Simulation summary

Within r²SCAN + SOC, SC16 gallium(III) arsenide (remark: The undoped crystal's own electrons and holes change the coefficient by 10 μV/K or more up to 10¹⁹ per cm³ at 300 K, up to 10¹⁹ at 600 K and up to 10²⁰ at 900 K, and the second set's often at heavier doping and lower temperature too. Those values, of which some even have their sign reversed, hang on the gap, and on giving electrons and holes the same relaxation time. r2SCAN can close a real gap) is found to have an intrinsic carrier concentration at room temperature of 1.3e+18 per cm³, an intrinsic carrier concentration at 600 K of 4.8e+18 per cm³ and an intrinsic carrier concentration at 900 K of 1.3e+19 per cm³.
Within HSE06 + SOC, ordered Hf₀.₇₅Zr₀.₂₅S₂ in R3̄m is found to have an intrinsic carrier concentration at 900 K of 6.1e+15 per cm³.
Cd2TeS in R3m was studied in HSE06 + SOC, where its intrinsic carrier concentration at room temperature equals 3.7e+13 per cm³, its intrinsic carrier concentration at 600 K equals 3.7e+16 per cm³ and its intrinsic carrier concentration at 900 K equals 5e+17 per cm³.
Ca₃Ga₂As₄ in Pnnm was studied in HSE06 + SOC, where its intrinsic carrier concentration at 600 K equals 6.3e+15 per cm³ and its intrinsic carrier concentration at 900 K equals 2.2e+17 per cm³.
Within r²SCAN + SOC, La₃SbS₆ in Cmc2₁ is found to have an intrinsic carrier concentration at 900 K of 3.6e+16 per cm³.
HgZnS2 in P-4m2 was studied in r²SCAN + SOC (remark: The undoped crystal's own electrons and holes change the coefficient by 10 μV/K or more up to 10¹⁸ per cm³ at 900 K, and the second set's often at heavier doping and lower temperature too. Those values hang on the gap, and on giving electrons and holes the same relaxation time. r2SCAN usually makes a gap too narrow. HSE06 gives these bands a gap of 1.54 eV), where its intrinsic carrier concentration at 600 K equals 3e+15 per cm³ and its intrinsic carrier concentration at 900 K equals 1.1e+17 per cm³.
Within r²SCAN + SOC, Ba₃Hf₂S₇ in I4/mmm (remark: The undoped crystal's own electrons and holes change the coefficient by 10 μV/K or more up to 10¹⁸ per cm³ at 900 K, and the second set's often at heavier doping and lower temperature too. Those values hang on the gap, and on giving electrons and holes the same relaxation time. r2SCAN usually makes a gap too narrow. HSE06 gives these bands a gap of 1.49 eV) is found to have an intrinsic carrier concentration at 600 K of 5.2e+15 per cm³ and an intrinsic carrier concentration at 900 K of 2.8e+17 per cm³.
AsSeS in P21 was studied in r²SCAN + SOC (remark: The undoped crystal's own electrons and holes change the coefficient by 10 μV/K or more up to 10¹⁸ per cm³ at 900 K, and the second set's often at heavier doping and lower temperature too. Those values hang on the gap, and on giving electrons and holes the same relaxation time. r2SCAN usually makes a gap too narrow. HSE06 gives these bands a gap of 1.90 eV), where its intrinsic carrier concentration at 900 K equals 7.6e+16 per cm³.
Within r²SCAN + SOC, Ba5Cd2Sb4O2 in C2/m (remark: The undoped crystal's own electrons and holes change the coefficient by 10 μV/K or more up to 10¹⁸ per cm³ at 300 K, up to 10²⁰ at 600 K and up to 10²⁰ at 900 K, and the second set's often at heavier doping and lower temperature too. Those values, of which some even have their sign reversed, hang on the gap, and on giving electrons and holes the same relaxation time. r2SCAN usually makes a gap too narrow. HSE06 gives these bands a gap of 0.37 eV) is found to have an intrinsic carrier concentration at room temperature of 8.2e+17 per cm³, an intrinsic carrier concentration at 600 K of 1.1e+19 per cm³ and an intrinsic carrier concentration at 900 K of 3.3e+19 per cm³.
Within r²SCAN + SOC, cubic antiperovskite potassium auride oxide (remark: The undoped crystal's own electrons and holes change the coefficient by 10 μV/K or more up to 10¹⁹ per cm³ at 600 K and up to 10²⁰ at 900 K, and the second set's often at heavier doping and lower temperature too. Those values, of which some even have their sign reversed, hang on the gap, and on giving electrons and holes the same relaxation time. r2SCAN usually makes a gap too narrow. HSE06 gives these bands a gap of 1.39 eV) is found to have an intrinsic carrier concentration at 600 K of 7.8e+17 per cm³ and an intrinsic carrier concentration at 900 K of 1.1e+19 per cm³.
Sr3TeSe2 in P-3m1 was studied in r²SCAN + SOC, where its intrinsic carrier concentration at 900 K equals 4.4e+14 per cm³.
Within HSE06 + SOC, skutterudite rhodium triphosphide is found to have an intrinsic carrier concentration at room temperature of 2e+19 per cm³, an intrinsic carrier concentration at 600 K of 3.7e+19 per cm³ and an intrinsic carrier concentration at 900 K of 6e+19 per cm³.
Within r²SCAN + SOC, SrPtGeO₅ in C2/c (remark: The undoped crystal's own electrons and holes change the coefficient by 10 μV/K or more up to 10¹⁹ per cm³ at 600 K and up to 10²⁰ at 900 K, and the second set's often at heavier doping and lower temperature too. Those values, of which some even have their sign reversed, hang on the gap, and on giving electrons and holes the same relaxation time. r2SCAN usually makes a gap too narrow. HSE06 gives these bands a gap of 1.90 eV) is found to have an intrinsic carrier concentration at 600 K of 8.2e+17 per cm³ and an intrinsic carrier concentration at 900 K of 1e+19 per cm³.
Al₆Ge₅ in R3̄c was studied in HSE06 + SOC, where its intrinsic carrier concentration at 600 K equals 4.1e+16 per cm³ and its intrinsic carrier concentration at 900 K equals 1.1e+18 per cm³.
ε-HfH2 in I4/mmm was studied in HSE06 + SOC, where its intrinsic carrier concentration at room temperature equals 1.3e+21 per cm³, its intrinsic carrier concentration at 600 K equals 1.4e+21 per cm³ and its intrinsic carrier concentration at 900 K equals 1.5e+21 per cm³.
CuBe₂GaTe₄ in I4̄2m was studied in r²SCAN + SOC (remark: The undoped crystal's own electrons and holes change the coefficient by 10 μV/K or more up to 10¹⁸ per cm³ at 900 K, and the second set's often at heavier doping and lower temperature too. Those values hang on the gap, and on giving electrons and holes the same relaxation time. r2SCAN usually makes a gap too narrow. HSE06 gives these bands a gap of 1.37 eV), where its intrinsic carrier concentration at 600 K equals 4.1e+15 per cm³ and its intrinsic carrier concentration at 900 K equals 1.6e+17 per cm³.
Cu₂HgSnTeS₃ in Cm was studied in r²SCAN + SOC (remark: The undoped crystal's own electrons and holes change the coefficient by 10 μV/K or more up to 10¹⁹ per cm³ at 300 K, up to 10²⁰ at 600 K and up to 10²⁰ at 900 K, and the second set's often at heavier doping and lower temperature too. Those values, of which some even have their sign reversed, hang on the gap, and on giving electrons and holes the same relaxation time. r2SCAN usually makes a gap too narrow. HSE06 gives these bands a gap of 0.51 eV), where its intrinsic carrier concentration at room temperature equals 2.3e+18 per cm³, its intrinsic carrier concentration at 600 K equals 1.1e+19 per cm³ and its intrinsic carrier concentration at 900 K equals 3.3e+19 per cm³.
ZnTa2N4 in Fd-3m was studied in r²SCAN + SOC (remark: The undoped crystal's own electrons and holes change the coefficient by 10 μV/K or more up to 10¹⁸ per cm³ at 600 K and up to 10¹⁹ at 900 K, and the second set's often at heavier doping and lower temperature too. Those values, of which some even have their sign reversed, hang on the gap, and on giving electrons and holes the same relaxation time. r2SCAN usually makes a gap too narrow. HSE06 gives these bands a gap of 1.10 eV), where its intrinsic carrier concentration at room temperature equals 2.4e+14 per cm³, its intrinsic carrier concentration at 600 K equals 1.8e+17 per cm³ and its intrinsic carrier concentration at 900 K equals 2.5e+18 per cm³.
Within r²SCAN + SOC, Ag₂HgGeTe₃Se in Cm (remark: The undoped crystal's own electrons and holes change the coefficient by 10 μV/K or more up to 10¹⁸ per cm³ at 300 K, up to 10¹⁹ at 600 K and up to 10²⁰ at 900 K, and the second set's often at heavier doping and lower temperature too. Those values, of which some even have their sign reversed, hang on the gap, and on giving electrons and holes the same relaxation time. r2SCAN usually makes a gap too narrow. HSE06 gives these bands a gap of 0.38 eV) is found to have an intrinsic carrier concentration at room temperature of 6.4e+17 per cm³, an intrinsic carrier concentration at 600 K of 5.8e+18 per cm³ and an intrinsic carrier concentration at 900 K of 2e+19 per cm³.
Within HSE06 + SOC, Nb₃TeCl₇ in P3̄m1 (remark: The electrons are so heavy that they may hop rather than move in bands, which the calculation assumes) is found to have an intrinsic carrier concentration at 900 K of 1.1e+17 per cm³.
rock-salt lead polonide was studied in HSE06 + SOC, where its intrinsic carrier concentration at room temperature equals 1.9e+19 per cm³, its intrinsic carrier concentration at 600 K equals 5.1e+19 per cm³ and its intrinsic carrier concentration at 900 K equals 9.9e+19 per cm³.
Within HSE06 + SOC, AgAuP₃ in C2/m is found to have an intrinsic carrier concentration at room temperature of 1.3e+14 per cm³, an intrinsic carrier concentration at 600 K of 8.6e+16 per cm³ and an intrinsic carrier concentration at 900 K of 1.1e+18 per cm³.
cubic argentous oxide was studied in HSE06 + SOC, where its intrinsic carrier concentration at 600 K equals 2.7e+15 per cm³ and its intrinsic carrier concentration at 900 K equals 1.4e+17 per cm³.
Within HSE06 + SOC, RbCuPdSe5 in P21/m is found to have an intrinsic carrier concentration at 900 K of 8e+15 per cm³.
Within HSE06 + SOC, CdIn₄As₄S in R3m is found to have an intrinsic carrier concentration at room temperature of 7.5e+14 per cm³, an intrinsic carrier concentration at 600 K of 1e+17 per cm³ and an intrinsic carrier concentration at 900 K of 7.4e+17 per cm³.
BaRh₂Ge₂ in I4/mmm was studied in HSE06 + SOC, where its intrinsic carrier concentration at room temperature equals 2e+21 per cm³, its intrinsic carrier concentration at 600 K equals 2e+21 per cm³ and its intrinsic carrier concentration at 900 K equals 2e+21 per cm³.
Within r²SCAN + SOC, HgZnSe2 in Pmn21 (remark: The undoped crystal's own electrons and holes change the coefficient by 10 μV/K or more up to 10¹⁸ per cm³ at 600 K and up to 10¹⁹ at 900 K, and the second set's often at heavier doping and lower temperature too. Those values, of which some even have their sign reversed, hang on the gap, and on giving electrons and holes the same relaxation time. r2SCAN usually makes a gap too narrow. HSE06 gives these bands a gap of 0.81 eV) is found to have an intrinsic carrier concentration at room temperature of 3.9e+15 per cm³, an intrinsic carrier concentration at 600 K of 3.1e+17 per cm³ and an intrinsic carrier concentration at 900 K of 1.8e+18 per cm³.
Within r²SCAN + SOC, Ag₂CuPO₄ in P1 (remark: The undoped crystal's own electrons and holes change the coefficient by 10 μV/K or more up to 10¹⁹ per cm³ at 600 K and up to 10²⁰ at 900 K, and the second set's often at heavier doping and lower temperature too. Those values, of which some even have their sign reversed, hang on the gap, and on giving electrons and holes the same relaxation time. r2SCAN usually makes a gap too narrow. HSE06 gives these bands a gap of 1.60 eV) is found to have an intrinsic carrier concentration at 600 K of 4e+17 per cm³ and an intrinsic carrier concentration at 900 K of 6.1e+18 per cm³.
Within HSE06 + SOC, Ag₂CdSiTe₃S in Cm is found to have an intrinsic carrier concentration at 600 K of 3e+14 per cm³ and an intrinsic carrier concentration at 900 K of 2.7e+16 per cm³.
Within r²SCAN + SOC, SrAg₂Te₂ in P3̄m1 is found to have an intrinsic carrier concentration at 600 K of 8.2e+13 per cm³ and an intrinsic carrier concentration at 900 K of 9.3e+15 per cm³.
Sc₂SiS in R3̄m was studied in r²SCAN + SOC (remark: The undoped crystal's own electrons and holes change the coefficient by 10 μV/K or more up to 10²¹ per cm³ at 300 K, up to 10²¹ at 600 K and up to 10²¹ at 900 K, and the second set's often at heavier doping and lower temperature too. Those values, of which some even have their sign reversed, hang on the overlap, and on giving electrons and holes the same relaxation time. r2SCAN can close a real gap. HSE06 gives these bands no gap), where its intrinsic carrier concentration at room temperature equals 1.4e+21 per cm³, its intrinsic carrier concentration at 600 K equals 1.5e+21 per cm³ and its intrinsic carrier concentration at 900 K equals 1.6e+21 per cm³.
ZnSnAsP in Cc was studied in r²SCAN + SOC (remark: The undoped crystal's own electrons and holes change the coefficient by 10 μV/K or more up to 10¹⁸ per cm³ at 900 K, and the second set's often at heavier doping and lower temperature too. Those values hang on the gap, and on giving electrons and holes the same relaxation time. r2SCAN usually makes a gap too narrow. HSE06 gives these bands a gap of 1.14 eV), where its intrinsic carrier concentration at 600 K equals 7e+15 per cm³ and its intrinsic carrier concentration at 900 K equals 1.8e+17 per cm³.